DFT results

r2SCAN+rVV10 run on Rb5TaS4F2 [Amm2, orthorhombic] finished: ΔE(VB1–VB2) = 0.05 eV
r2SCAN run on La2NiCu3Ge4 [P-4m2, tetragonal] finished: bandwidth of hyperbolic dispersion = 0.00 eV, average imaginary part of the interband relative permittivity (800–2500 nm) = 28
r2SCAN+rVV10 shifted to the HSE06 gap run on Cs2PbCl4 [I4/mmm, tetragonal] finished: real part of the refractive index at 589 nm with the electric field perpendicular to c = 1.87, RI at 589 nm (along c) = 1.80
r2SCAN run on SrPd2ZnAl [I-4m2, tetragonal] finished: mean atoms-in-molecules (AIM) charge on Sr = 1.40 e, mean atoms-in-molecules (AIM) charge on Pd = -1.53 e, mean atoms-in-molecules (AIM) charge on Zn = 0.19 e, mean atoms-in-molecules (AIM) charge on Al = 1.46 e
r2SCAN run on orthorhombic perovskite praseodymium indate (remark: 4f levels left out) finished: calculated smallest valence-to-conduction band separation at the same k-point = 3.39 eV
r2SCAN run on Y3Rh4Ge4 [Immm, orthorhombic] finished: imaginary part of the interband dielectric function at 3 eV = 9.1, imaginary part of the interband dielectric function at 5 eV = 7.7
r2SCAN+rVV10 run on Sr5Sn2P6 [Pbam, orthorhombic] finished: nearest-neighbour bond length d(Sn–P) = 2.49 Å, nearest-neighbour bond length d(Sr–P) = 3.03 Å
HSE06 run on Zr2FePtBi2 [I-42d, tetragonal] finished: calculated smallest valence-to-conduction band separation at the same k-point = 1.45 eV, calculated band gap with SOC = 1.36 eV, calculated direct band gap with SOC = 1.38 eV
r2SCAN run on Ho5Co2Bi [I4/mcm, tetragonal] finished: magnitude of the Bi quadrupole coupling constant = 17.3 MHz, highest Bi NQR frequency = 2.87 MHz
r2SCAN run on ZrCo4In [F-43m, cubic] finished: local magnetic moment on Zr = -0.36 μB, local magnetic moment on Co = 1.86 μB
HSE06 run on GaSiS3 [P-31m, trigonal] finished: calculated band gap Eg = 2.2 eV
r2SCAN+rVV10 run on C12H10ClIN2 [P-1] finished: K/G = 2.93, longitudinal acoustic velocity = 3.08 km/s, speed of sound (transverse waves) = 1.49 km/s, average acoustic velocity = 1.68 km/s, θ_Debye = 222 K, minimum lattice contribution to the thermal conductivity = 0.67 W/m-K
HSE06 run on C8H10N4 [P2_1/c, monoclinic] finished: calculated smallest valence-to-conduction band separation at the same k-point = 3.98 eV, calculated band gap with SOC = 3.89 eV
r2SCAN+U run on Sr2CoTiO6 [P4/mmm, tetragonal] finished: Vzz(Sr) = -1.03 ×10²¹ V/m², Sr quadrupolar asymmetry parameter ηQ = 0.00, magnitude of the Sr quadrupole coupling constant = 7.62 MHz, highest Sr NQR frequency = 1.27 MHz, Vzz(Co) = 14.0 ×10²¹ V/m², Co quadrupolar asymmetry parameter ηQ = 0.00
r2SCAN+U+rVV10 run on Sr2Bi2CuO6 [Cccm] finished: volume = 16 Å³ per atom
r2SCAN run on Au3Cd [I4/mmm] finished: spectral reflectance R(λ) at 450 nm = 54 %, spectral reflectance R(λ) at 550 nm = 69 %, spectral reflectance R(λ) at 633 nm = 84 %, spectral reflectance R(λ) at 650 nm = 87 %
r2SCAN+U shifted to the HSE06 gap run on NaSr3FeO6 [R-3c] finished: calculated absorption onset relative to the band gap = 0.08 eV, photon energy hν at the 10 per micron onset of direct absorption = 2.88 eV, 589 nm absorption coefficient due to k-conserving transitions = 0.00 per μm, η_max of an ideal 0.5 μm thick solar cell (direct transitions only) = 8.0 %
r2SCAN run on AgScSeS [R3m] finished: effective mass of electrons in the (001) plane = 0.68 m0, electron mass parallel to the c-axis = 1.1 m0
r2SCAN run on Mn5As [Cmmm, orthorhombic] finished: fractional change in magnetic moment per fractional change in volume = 0.72, bulk modulus = 75.2 GPa
r2SCAN run on ordered LaIr2Sn0.5Ge1.5 [P-4m2, tetragonal] finished: spectral reflectance R(λ) at 450 nm = 42 %, spectral reflectance R(λ) at 550 nm = 49 %, spectral reflectance R(λ) at 633 nm = 49 %, spectral reflectance R(λ) at 650 nm = 50 %
r2SCAN run on Fe3Pd6Cu2 [C2/m] finished: Vzz(Cu) = 1.53 ×10²¹ V/m², Cu quadrupolar asymmetry parameter ηQ = 0.14, magnitude of the Cu quadrupole coupling constant = 8.15 MHz, highest Cu NQR frequency = 4.09 MHz
r2SCAN+rVV10 run on Ba3SrSb3 [P2_13, cubic] finished: magnitude of the Sb quadrupole coupling constant = 55.5 MHz, highest Sb NQR frequency = 16.4 MHz
r2SCAN+U run on Na3FeF6 [P21/c] finished: bandgap pressure coefficient αP = -0.8 meV/GPa, calculated change in band gap per unit volumetric strain = 0.04 eV, calculated slope of the minimum direct gap vs. ln(V/V0) = 0.04 eV, fractional change in magnetic moment per fractional change in volume = 0.00, bulk modulus = 52.4 GPa
r2SCAN+rVV10 run on SrCaZnSbAs [Cmc21] finished: stiffness coefficient c11 = 112 GPa, stiffness coefficient c12 = 37.6 GPa, stiffness coefficient c13 = 19.7 GPa, stiffness coefficient c22 = 87.7 GPa, stiffness coefficient c23 = 20.0 GPa, stiffness coefficient c33 = 84.9 GPa